First-principles data

At the DFT-HSE06 level, ordered Ga₀.₂₅Al₀.₇₅As in #215 shows a theoretical bandgap energy of 1.89 eV. As measured, Ga0.25Al0.75As (alloy, F-43m) has a band gap of 2.0 eV (300 K, indirect, Schottky barrier photoresponse). At the DFT-HSE06 level, yttrium arsenate in #14 shows a theoretical bandgap energy of 6.13 eV. According to r2SCAN+rVV10, Ga₂GeTe in #26 has a theoretical bandgap energy of 0.57 eV. According to DFT-r2SCAN, AlSbO4 in Cmm2 has a theoretical bandgap energy of 0.25 eV. At the r2SCAN+U level, FeInO3 in Pnma shows a theoretical bandgap energy of 2.12 eV. At the DFT-r2SCAN level, AuGe in #65 shows a theoretical bandgap energy of 0.00 eV. According to DFT-r2SCAN, TaNi₂Pt in #139 has a theoretical bandgap energy of 0.00 eV. At the DFT-r2SCAN level, InGaAl₅Sb₆As in #1 shows a theoretical bandgap energy of 1.40 eV.